Calculated properties

Formula & Space group & Case & Method & Work function Φ [eV] & expt. \\
\hline
HfZrSi$_2$ & - & (001) thin film, thickness ≈ 12 Å, indices referred to the ordered cell, Ti substituted for the outermost Zr & PBEsol & 3.50 & - \\
FePt & - & (110) film, about 11 Å thick ({100} on the underlying cubic axes) & PBE & 4.74 & - \\
(101) dizirconium silicide surface & I4/mcm & thickness t = 6.2 Å & RPBE & 2.75 & - \\
Hf2CN & P4/mmm & (110) surface, 6.8 Å film & PBE & 2.66 & - \\
K & Im-3m & (111) surface, 7.6 Å film & revPBE & 0.94 & K (Im-3m): work function 2.2 eV (approximate value, photoelectric) \\
calcium magnesium silicide & - & (010) thin film, approx. thickness 9 Å, Na instead of the outermost Mg & PBEsol & 2.93 & - \\
δ′-NbN & P63/mmc & (10-10) surface, 10.2 Å film & PBEsol & 3.80 & NbN (phase not stated): work function 3.92 eV \\
(11-20) NiCuIn surface & P3m1 & thickness t = 6.3 Å & PBE & 4.37 & - \\